Relaxed structures from a DFT study of Hf on Si's site near the interface of monoclinic HfO2(001) on amorphous SiO2

They can include metastable forms and reference structures, such as a clean host or a free molecule. Learned potentials proposed many of the starting structures, and made any amorphous part.

A periodic cell (Hf101O356Si77), relaxed in HSE06:
534
Lattice="11.5873 11.5557 0 -11.3424 11.5557 0 0 0 26.6217" pbc="T T T"
O 2.735 8.44 0.121
O 7.986 8.845 0.107
O -3.641 8.903 0.119
O 3.402 11.242 0.052
O -8.018 11.367 0.099
O -0.852 13.381 0.133
O 0.659 15.618 0.079
O 3.008 20.199 0.09
O -0.951 1.845 0.156
O 1.312 18.302 0.233
O 0.592 4.049 0.259
O 6.281 15.668 0.298
O -1.833 5.311 0.359
O -5.143 15.737 0.352
O 0.529 9.227 0.501
O 2.902 13.789 0.523
O -1.668 16.871 0.533
O 0.733 20.88 0.528
O 5.531 7.062 0.633
O 7.588 11.809 0.635
O -8.503 13.89 0.567
Hf -5.793 11.418 0.703
Hf 5.708 11.402 0.675
O -3.895 11.802 0.663
O -6.058 6.993 0.767
Hf 3.62 18.316 0.947
Hf 3.677 6.769 0.986
Hf -1.534 9.034 0.988
Hf -1.313 20.587 0.997
Hf -3.696 4.487 1.201
Hf 0.91 13.766 1.232
Hf 0.806 2.245 1.277
Hf -3.538 16.047 1.28
Hf -2.225 12.344 1.426
Hf 9.267 12.351 1.416
Hf 4.849 14.731 1.386
Hf -6.578 14.751 1.422
Hf 2.371 10.043 1.521
Hf 0.069 5.55 1.617
Hf -9.045 10.106 1.554
Hf 0.263 17.133 1.604
Hf -4.685 7.977 1.657
Hf 6.862 8.003 1.672
O 3.722 16.427 1.749
O 3.715 4.929 1.843
O 1.294 11.824 1.762
O -10.136 11.858 1.801
O -3.012 14.238 1.842
O 8.44 14.251 1.812
O -5.654 9.718 1.884
O 5.874 9.726 1.889
O -0.885 7.338 1.974
O -0.696 18.91 2.026
O -3.728 6.16 2.423
O -1.352 10.689 2.418
O 10.138 10.692 2.422
O -5.862 13.016 2.391
O 5.587 12.984 2.357
O 3.313 8.346 2.548
O -3.581 17.735 2.471
O -8.184 8.354 2.574
O 1.032 15.317 2.555
O 0.91 3.762 2.668
O 1.68 6.286 2.71
O -2.884 8.666 2.721
O 8.627 8.669 2.728
O -0.642 1.734 2.766
O 3.834 10.936 2.758
O -7.604 10.975 2.797
O -0.506 13.285 2.754
O 6.42 15.568 2.812
O 1.819 17.816 2.825
O -5.004 15.575 2.856
O -1.2 5.083 3.191
O 1.239 9.705 3.246
O 3.669 14.392 3.228
O -1.015 16.662 3.233
O -3.195 12.116 3.311
O 8.266 12.113 3.286
O -7.789 14.418 3.262
O 1.381 21.288 3.281
O 5.85 7.548 3.433
O -5.576 7.576 3.497
Hf 2.622 4.622 3.7
Hf -1.997 6.966 3.694
Hf 4.836 9.345 3.73
Hf -11.114 11.547 3.666
Hf 0.337 11.536 3.653
Hf -4.187 13.844 3.718
Hf 7.27 13.85 3.68
Hf 2.749 16.155 3.698
Hf -1.836 18.523 3.722
Hf -6.631 9.344 3.75
Hf 4.091 12.586 4.017
Hf 1.764 7.914 4.114
Hf -2.807 10.295 4.109
Hf 8.672 10.306 4.107
Hf -7.369 12.61 4.054
Hf 1.901 19.483 4.135
Hf -0.6 3.333 4.193
Hf -5.155 5.679 4.16
Hf -0.476 14.897 4.168
Hf -5.022 17.243 4.187
O 2.056 12.329 4.401
O -9.401 12.353 4.429
O -2.612 3.023 4.519
O 4.331 5.375 4.51
O -0.246 7.535 4.541
O -4.817 10.034 4.463
O 6.66 10.003 4.46
O -2.477 14.591 4.527
O 4.443 16.937 4.477
O -0.105 19.103 4.579
O -0.919 10.543 5.048
O 5.984 12.863 5.024
O -3.258 5.926 5.1
O 3.639 8.245 5.142
O 10.549 10.554 5.06
O -5.475 12.871 5.058
O 1.434 15.182 5.106
O -3.123 17.486 5.126
O 1.318 3.637 5.162
O -7.819 8.244 5.166
O 4.379 10.714 5.332
O -0.185 13.013 5.342
O -0.306 1.471 5.355
O 2.061 6.076 5.373
O -2.512 8.375 5.366
O -7.088 10.718 5.359
O -4.728 15.333 5.408
O 6.723 15.328 5.378
O 2.193 17.623 5.418
O -2.378 19.936 5.377
O 1.36 8.961 5.893
O -3.183 11.286 5.938
O 8.28 11.299 5.925
O -7.738 13.59 5.931
O 3.719 13.584 5.892
O 1.491 20.524 5.924
O -0.974 4.4 5.953
O -5.508 6.58 6.047
O 5.957 6.614 6.043
O -0.836 15.937 5.962
Hf 1.602 1.739 6.306
Hf -2.991 4.051 6.342
Hf -0.613 8.611 6.33
Hf -5.185 10.959 6.305
Hf 6.282 10.956 6.287
Hf 1.719 13.285 6.282
Hf -0.481 20.173 6.349
Hf 3.932 6.353 6.369
Hf -2.851 15.608 6.361
Hf 4.054 17.907 6.377
Hf 3.104 9.647 6.732
Hf -1.436 11.966 6.717
Hf 10.029 11.972 6.72
Hf -6.017 14.307 6.737
Hf 5.436 14.297 6.707
Hf 0.776 5.057 6.796
Hf -3.771 7.343 6.786
Hf -8.355 9.649 6.753
Hf 0.902 16.617 6.793
Hf -3.635 18.904 6.797
O 2.134 11.433 7.032
O -4.752 9.117 7.104
O 6.724 9.124 7.104
O -9.325 11.438 7.052
O -2.367 13.785 7.143
O 9.099 13.793 7.138
O 4.486 16.078 7.136
O 4.374 4.537 7.154
O -0.147 6.853 7.229
O -0.019 18.408 7.245
O -0.586 10.265 7.64
O 1.656 3.349 7.742
O -5.132 12.6 7.673
O 6.331 12.599 7.651
O 1.773 14.901 7.712
O -0.462 21.83 7.652
O -2.898 5.652 7.76
O -7.462 7.951 7.771
O 4.001 7.957 7.757
O -2.767 17.209 7.778
O -6.676 10.514 7.942
O 4.783 10.514 7.917
O 0.229 12.834 7.95
O 0.108 1.285 7.958
O 2.446 5.914 8.023
O -2.112 8.185 8.03
O -4.313 15.175 8.007
O 7.142 15.175 7.986
O 2.577 17.463 8.043
O -1.983 19.743 8.034
O 2.003 9.29 8.49
O -2.509 11.631 8.526
O 8.949 11.634 8.519
O 4.401 13.978 8.528
O 2.134 20.85 8.514
O -0.312 4.701 8.613
O -7.053 13.99 8.558
O -0.185 16.257 8.622
O -4.799 7.03 8.678
O 6.667 7.03 8.678
Hf -5.795 8.801 8.946
Hf 5.669 8.804 8.932
Hf -10.37 11.108 8.882
Hf 1.088 11.102 8.871
Hf -3.427 13.421 8.913
Hf 8.035 13.425 8.899
Hf 3.323 4.206 8.98
Hf 3.45 15.754 8.972
Hf -1.235 6.506 9.062
Hf -1.105 18.064 9.071
Hf -6.637 12.149 9.298
Hf 4.825 12.145 9.277
Hf 0.163 2.89 9.385
Hf -4.365 5.2 9.43
Hf 2.487 7.551 9.448
Hf -2.089 9.822 9.36
Hf 9.382 9.827 9.359
Hf 0.282 14.442 9.374
Hf -4.241 16.76 9.446
Hf 2.619 19.103 9.458
O -4.074 9.532 9.736
O 7.394 9.533 9.723
O -8.633 11.813 9.675
O 2.829 11.804 9.657
O -1.826 2.432 9.873
O 0.525 7.098 9.918
O -1.703 13.989 9.878
O -6.246 16.45 9.866
O 5.219 16.442 9.861
O 0.656 18.651 9.928
O -0.21 10.127 10.2
O 6.709 12.394 10.248
O -0.082 21.687 10.205
O 2.024 3.179 10.323
O -4.752 12.396 10.265
O 2.143 14.73 10.3
O -2.502 5.367 10.383
O -7.035 7.732 10.394
O 4.424 7.736 10.384
O -2.378 16.936 10.409
O -6.323 10.226 10.523
O 5.139 10.226 10.501
O 0.588 12.539 10.544
O -4.001 14.845 10.541
O 7.459 14.842 10.525
O 0.469 0.991 10.553
O 2.829 5.602 10.63
O 2.961 17.15 10.637
O -1.773 7.905 10.733
O -1.643 19.472 10.724
O 2.109 8.829 11.096
O -2.495 10.943 11.142
O 8.972 10.949 11.134
O -7.021 13.168 11.082
O 4.439 13.176 11.054
O 2.239 20.386 11.109
O -0.213 3.873 11.255
O -0.087 15.419 11.255
O -4.746 6.113 11.518
Hf -9.021 12.765 11.538
Hf 2.443 12.761 11.517
O -4.629 17.675 11.515
Hf -2.25 3.624 11.582
Hf 4.708 5.925 11.624
Hf -4.403 10.456 11.613
Hf 7.065 10.454 11.595
Hf -2.121 15.177 11.595
Hf 4.836 17.473 11.628
Hf 0.111 8.243 11.709
Hf 0.244 19.805 11.709
Hf -0.709 11.527 11.832
Hf 10.756 11.531 11.832
Hf 6.25 13.75 11.787
Hf -5.211 13.754 11.803
Hf -7.61 9.464 11.907
Hf 3.853 9.463 11.888
Hf 1.554 4.592 12.038
Hf 1.677 16.145 12.029
O 3.022 11.135 12.335
Hf -3.057 7.028 12.398
O -3.947 8.755 12.384
O 7.529 8.754 12.364
O -8.443 11.137 12.351
Hf -2.926 18.583 12.375
O -6.333 15.414 12.486
O 5.131 15.408 12.488
O 1.459 6.872 12.572
O 1.59 18.422 12.569
O -0.447 9.831 12.707
O -0.324 21.391 12.708
O -1.707 13.2 12.802
O 9.757 13.204 12.794
O 2.662 14.441 12.835
O 2.544 2.892 12.86
O -4.137 12.225 12.886
O 7.327 12.225 12.873
O -7.457 7.7 12.999
O 4 7.713 12.996
O -3.726 14.624 13.048
O 7.734 14.624 13.032
O -2.121 4.943 13.082
O -6.014 10.511 13.1
O 5.462 10.505 13.071
O 0.818 12.205 13.146
O -1.989 16.494 13.095
O -0.984 7.066 13.187
O -10.651 12.211 13.15
O -0.854 18.621 13.163
O 3.284 5.396 13.264
O 3.411 16.938 13.274
Si -7.34 14.67 13.547
Si 4.115 14.655 13.534
Si 2.712 6.886 13.589
O -6.563 13.162 13.616
O 4.901 13.15 13.582
Si 8.368 13.26 13.639
Si 2.84 18.43 13.588
O 0.467 4.777 13.657
Si -3.093 13.257 13.652
O 0.597 16.331 13.651
Si -0.888 5.573 13.943
Si -0.75 17.139 13.935
Si -6.315 11.612 14.249
Si 5.161 11.606 14.22
O 1.598 9.819 14.271
O 1.725 21.381 14.264
O -3.392 6.923 14.378
O -3.261 18.488 14.353
Si -10.647 11.28 14.462
Si 0.833 11.284 14.464
O 10.775 11.019 15.047
O -7.422 15.117 15.05
O 2.297 7.408 15.065
O -0.672 11.029 15.059
O 3.927 11.042 15.051
O -7.547 11.071 15.099
O 3.996 15.041 15.052
O 2.421 18.961 15.06
O -3.147 13.238 15.275
O 8.316 13.242 15.261
O -5.204 11.806 15.393
O 6.254 11.818 15.376
O -1.078 5.351 15.541
Si 1.619 8.804 15.546
O -2.483 9.109 15.53
O -0.914 16.961 15.537
Si 1.729 20.353 15.529
O 8.956 9.111 15.569
O -9.848 11.959 15.718
O 1.648 11.963 15.709
Si -3.216 7.668 15.778
Si -3.125 19.218 15.762
O 0.181 20.201 15.937
O 0.08 8.668 15.996
Si -1.111 9.785 16.011
Si -0.994 21.331 16.006
Si -4.455 12.945 16.24
Si 7.006 12.954 16.225
Si -8.588 11.125 16.314
Si 2.917 11.129 16.288
O -4.661 7.875 16.445
O 6.75 7.867 16.383
O -5.35 14.294 16.445
O 6.121 14.312 16.422
Si -6.739 15.142 16.498
Si 4.723 15.149 16.475
O -9.025 9.593 16.678
O 2.476 9.604 16.676
O 4.874 16.733 16.724
O 4.784 5.149 16.836
O -2.39 6.915 16.982
O -2.338 18.435 16.973
Si -1.196 5.836 17.077
Si -1.09 17.42 17.073
O 0.205 6.502 17.538
O -1.28 10.347 17.497
O 10.255 10.333 17.502
O 3.568 11.896 17.535
O -7.843 14.511 17.479
O 3.666 14.546 17.525
O -6.881 7.727 17.627
O -7.99 11.872 17.599
O 0.249 18.168 17.589
O 4.582 7.704 17.682
O -4.138 12.344 17.703
O 7.318 12.346 17.687
Si -5.375 8.33 17.799
Si 6.089 8.326 17.765
O -5.15 9.916 17.903
O 6.314 9.913 17.851
Si 4.315 17.727 17.881
Si 4.222 6.146 17.985
O 2.733 17.605 18.071
O 2.651 5.967 18.212
O -1.305 16.241 18.205
O -1.469 4.707 18.25
Si -8.308 13.263 18.372
Si 3.215 13.251 18.358
O 1.465 1.765 18.709
Si -4.442 11.108 18.734
Si 7.031 11.089 18.698
O 1.64 13.241 18.668
Si 1.205 6.356 18.791
Si 1.328 17.959 18.762
O 6.715 7.713 19.141
Si -1.419 10.607 19.068
Si 10.069 10.609 19.067
O -4.839 7.697 19.204
O 5.082 17.21 19.203
O 5.027 5.693 19.308
O -3.008 10.723 19.397
O 8.468 10.696 19.35
O -0.598 11.94 19.434
O 10.841 11.969 19.442
O 1.312 7.736 19.6
O 1.46 19.293 19.643
Si -0.795 4.416 19.731
O -7.396 13.321 19.683
O 4.101 13.279 19.688
Si -0.589 15.939 19.66
O 0.817 16.74 19.689
O 0.614 5.216 19.77
Si 0.525 13.021 19.824
Si 0.356 1.508 19.866
O -0.729 9.399 19.9
O -5.528 11.435 19.879
O 5.953 11.384 19.861
O -0.577 20.977 19.925
O -0.481 2.869 20.036
Si -5.373 6.425 20.045
Si 6.228 6.471 20.045
O -0.288 14.394 19.955
O -4.139 5.449 20.339
O -3.878 17.044 20.302
O 1.813 10.133 20.436
Si 0.714 8.933 20.472
O -9.629 10.151 20.466
Si 0.863 20.502 20.505
Si 4.946 12.337 20.678
Si -6.536 12.402 20.682
O -1.485 16.408 20.921
O -1.724 4.913 20.966
O -10.178 12.577 21.205
O 1.32 12.564 21.18
O -6.108 6.805 21.448
O 5.615 6.899 21.49
O 3.805 11.538 21.544
O 5.959 13.269 21.505
O -5.52 13.368 21.467
Si -2.944 16.599 21.542
Si -3.199 5.042 21.589
Si 2.199 11.241 21.568
Si -9.268 11.273 21.594
O -7.668 11.608 21.566
O 0.527 8.496 22.024
O 5.322 15.738 21.998
O -6.105 15.828 22.038
O -3.575 15.206 22.143
O 0.679 20.066 22.057
O 7.846 15.159 22.17
Si 6.353 14.549 22.38
Si -5.076 14.612 22.372
Si 5.065 17.245 22.541
Si 5.177 5.801 22.59
O -3.329 6.218 22.718
O -2.908 17.798 22.657
O -9.742 10.634 23.029
O 1.701 10.616 23
O 3.569 17.314 23.081
O 3.767 6.106 23.248
Si 0.719 9.352 23.38
Si 0.881 20.912 23.419
O -5.152 17.388 23.84
O -5.617 5.899 23.86
O -0.708 9.833 23.936
O -5.22 13.994 23.875
O 6.163 13.997 23.899
O 1.982 4.568 24.006
Si -4.229 6.666 24.008
Si -3.8 18.214 23.959
O -0.552 21.382 23.975
O -4.475 8.241 24.232
O 7.218 8.211 24.221
O -1.11 5.847 24.432
O -1.247 12.254 24.35
O 10.308 12.272 24.377
O 1.845 16.094 24.381
O -0.345 3.063 24.455
Si 3.368 5.172 24.52
O -3.209 10.419 24.5
O 8.312 10.469 24.528
O -0.183 14.541 24.452
O 1.308 8.417 24.557
O 3.638 12.955 24.592
O -7.775 13.067 24.624
Si 3.324 16.677 24.562
O 1.47 19.979 24.6
Si -1.684 10.759 24.81
Si 9.846 10.797 24.833
O -0.547 17.087 24.784
Si -6.447 14 24.909
Si 4.916 13.95 24.902
O -6.989 15.508 24.914
Hf 0.393 4.771 25.036
O 4.274 15.416 24.952
Si 0.458 15.879 25.091
Si -0.369 1.701 25.236
Si -0.282 13.157 25.226
Si 7.325 9.434 25.295
Si -4.261 9.465 25.288
O -3.094 17.637 25.29
O -3.549 6.141 25.391
O 1.157 1.194 25.706
Si -1.962 6.353 25.687
O 5.971 10.178 25.719
O -5.572 10.29 25.689
O 1.228 12.627 25.666
O 3.529 17.738 25.703
O 3.249 6.027 25.85
Si -1.577 17.798 25.794
O -1.524 7.852 25.99
Si 2.864 12.601 25.975
Si -8.554 12.718 26.005
O -1.119 19.302 26.03
Si 1.243 8.12 26.139
Si 1.504 19.781 26.197
O -1.51 10.769 26.429
O 5.323 13.343 26.369
O -6.069 13.408 26.389
O 0.784 6.586 26.474
O 9.994 10.775 26.454
